DFT (r2SCAN) predicts that a copper dopant on a cobalt site (next to 4 Al, 4 Co and 4 Ta) in Ta2Co3Al3 in #115 (1/12 substitution) has a D(E) averaged from about 0.4 eV below to about 0.4 eV above EF of 0.636 states/eV per atom, a degree of spin polarisation around EF of -23.08 % and a largest local magnetic moment (spin contribution) of 1.604 μB.
HLE17 predicts that a neutral chlorine monovacancy in Rb2TcCl6 in #225 (36-atom supercell) has a D(E) averaged from about 0.4 eV below to about 0.4 eV above EF of 0.926 states/eV per atom.
rVV10 gives an antimony dopant on a tellurium site (next to 1 Ga and 2 In) in InGa7Te2Se6 in #1 (1/4 substitution) a lattice parameter a of 3.902 Å, a b-axis lattice constant of 6.897 Å, a lattice constant c of 17.00 Å, an avg. dopant–NN distance (3 neighbors) of 2.792 Å and a relative change in volume per atom of -0.671 %.
PET-MAD-S 1.6 (machine-learned potential) gives neutral hydrogen in an interstitial position in Cd2ZnSSe2 in #156 (36-atom cell, chemical potentials of the pure elements) a formation enthalpy of 1.39 eV.
DFT (PBEsol) gives a neutral calcium monovacancy in Ca2ScRh7P3 in #119 (26-atom cell, chemical potentials of the pure elements) a formation enthalpy of 4.07 eV.
BEEF-vdW gives EuHCl in #129 a largest local magnetic moment (spin contribution) of 6.664 μB.
PBEsol+DMFT gives the (11-20) surface of BaVRuO6 in P312 (7.7 Å film) (remark: not the ground state) a largest lasting magnetic moment of any d shell in the paramagnetic regime of 1.715 μB and a largest unscreened (instantaneous) d-shell local moment of 2.106 μB.
Experiment gives Cr2GaC (P63/mmc) a density of 6.81 g/cm³ (theoretical density from lattice parameters). DFT (PBEsol) gives Cr2GaC in #160 a lattice parameter a of 2.821 Å, a lattice constant c of 18.68 Å, a density of 7.189 g/cm3, an average nearest-neighbor distance ⟨dNN⟩ of 2.109 Å and a closest atom–atom distance of 1.942 Å.
optB88-vdW gives YCuIn in P-62m a D(E) averaged from about 0.4 eV below to about 0.4 eV above EF of 0.532 states/eV per atom.
DFT (PBEsol) gives Sr3Ta2TiO9 in P-3m1 an incompressibility of 188 GPa.
DFT (r2SCAN) gives KH2CoPO5 in #31 a lattice parameter a of 5.579 Å, a b-axis lattice constant of 8.213 Å and a lattice constant c of 4.778 Å.
DFT (PBEsol) predicts that CaNi4Sn6 in #121 has an elastic stiffness constant C33 of 158.8 GPa, an elastic stiffness constant C44 of 32.15 GPa, a ν (Hill average) of 0.366, a polycrystalline P-wave velocity of 4.084 km/s, a polycrystalline shear wave velocity of 1.879 km/s and a Debye characteristic temperature from elastic data of 235.8 K.
DFT (PBEsol) predicts that the (10-10) surface of La2YO3 in P-3m1 (12.1 Å film) has a vacuum work function of 3.02 eV.
DFT (PBEsol) gives Sn4CdHgSe2Te4 in #5 an average bond length from Hg to its 6 closest atoms of 3.060 Å and an average bond length from Cd to its 6 closest atoms of 2.979 Å.
DFT (PBEsol) gives a neutral nitrogen monovacancy (next to 1 Al, 2 Ga and 1 Sc) in Sc2GaAlN4 in #6 (32-atom cell, chemical potentials of the pure elements) a formation enthalpy of 3.54 eV.
BEEF-vdW gives LaNbMnGe2(100) in #119 (d_slab = 4.0 Å) a net magnetization of 0.17 μB per atom.
HSE06+D3(BJ) gives HfZrTi2S4Se4 in #12 a calculated energy band gap of 0.27 eV.
vdW-DF-cx predicts that Ti4C(10-11) in #166 (d_slab = 10.3 Å) has a vacuum work function of 2.60 eV.
hybrid DFT (HSE06) predicts that SnGe4S3Te2 in #160 has a calculated energy band gap of 0.45 eV.
hybrid DFT (HSE06) predicts that CoPt2Pd(110) in #123 (d_slab = 5.7 Å) (remark: doubtful: the run may have ended in a false, metastable or unconverged electronic or spin state) has a net magnetization of 0.89 μB per atom.
hybrid DFT (HSE06) gives a neutral indium-on-arsenic antisite defect in InAuAs2 in #12 (36-atom cell, chemical potentials of the pure elements) (remark: doubtful: it includes the strain energy of another functional's geometry) a formation enthalpy of 0.59 eV.
DFT (PBEsol) predicts that Sc3NiAl3Si2 in P-62m has an atomic volume of 16.2 Å3/atom.
SevenNet-0 (machine-learned potential) predicts that LiFeSnPbO6 in #146 (remark: doubtful: the cell and its end members may not have kept one structure) has an energy relative to the composition-weighted average of LiFePb2O6 and LiFeSn2O6 in their R3 forms of 8.913 meV per atom.
HISS predicts that the (101) surface of ZrCo2Ni4 in I4/mmm (7.3 Å film) has a calculated energy band gap of 0.00 eV.
DFT (r2SCAN) predicts that a neutral calcium monovacancy in CaRu2P2 in #139 (25-atom supercell) has a D(E) averaged from about 0.4 eV below to about 0.4 eV above EF of 0.347 states/eV per atom.
hybrid DFT (HSE06) gives a neutral tantalum-on-ruthenium antisite defect (next to 2 Ta and 6 Ti) in Ti5TaRu6 in #71 (24-atom supercell) (remark: doubtful: the average over energy may be far from the value at the Fermi level itself, and can even change the other way) a D(E) averaged from about 0.4 eV below to about 0.4 eV above EF of 0.240 states/eV per atom.
WC gives the (11-20) surface of Co4NiCu2 in R3m (4.9 Å film) (remark: doubtful: it includes the strain energy of another functional's geometry) a surface energy per unit area of 2.84 J/m^2.
r2SCAN+D3(BJ) gives a mercury dopant on a silver site in AgC4N3 in #46 (1/4 substitution) a total magnetization of the cell of 1 μB and a largest local magnetic moment (spin contribution) of 0.290 μB.
MACE-MPA-0 (machine-learned potential) gives Hf2Zr2NbN5 in I4mm a minimum optical phonon frequency ω_min at the Γ point (imaginary modes negative) of 67.95 cm^-1.
DFT (r2SCAN) gives CoNi3 in R-3m a lattice parameter a of 4.933 Å, a lattice constant c of 6.039 Å, a density of 9.197 g/cm3, an average nearest-neighbor distance ⟨dNN⟩ of 2.466 Å and an average bond length from Co to its 12 closest atoms of 2.466 Å.
DFT (LDA) predicts that a neutral lanthanum-on-thallium antisite defect (site 1 of 2) in LaYTl2S4 in #10 (32-atom supercell) (remark: doubtful: the moment doesn't fit the electron count, so bands are partly filled on this k-mesh) has a total magnetization of the cell of 0.894 μB and a largest local magnetic moment (spin contribution) of 0.348 μB.
PET-OMat-S (machine-learned potential) predicts that a hafnium dopant on a tantalum site (site 2 of 2) in Ta2WMoN4 in #10 (1/8 substitution) has a ΔE_sub of -0.88 eV.